DFT results

r²SCAN + transition-state theory with r²SCAN vibrations gives interstitial Al in monoclinic AuAl (P2$_{1}$/m, no. 11) (β = 92°) (remark: this method missed its lab check on diffusion in compounds; a lower path may exist) a decadic logarithm of the defect diffusivity in cm²/s at 300 °C, across (001) of -9.2.

PBEsol + transition-state theory with r²SCAN vibrations gives the Al adatom on Al-terminated L12 Al3Zr(110) (without reconstruction, thermodynamically most stable termination) (remark: the same calculation in r2SCAN missed its lab check on pure metals' adatoms) a log10 of the single-defect diffusivity transverse to [001] in cm² s⁻¹ at 300 °C of -5.0, a log₁₀ δD (surface mass transport, cm³/s, 100 °C, across [001], stoichiometric) of -20.5, a log₁₀ δD (surface mass transport, cm³/s, 300 °C, across [001], stoichiometric) of -16.6 and a log₁₀ δD (surface mass transport, cm³/s, 400 °C, across [001], stoichiometric) of -15.5.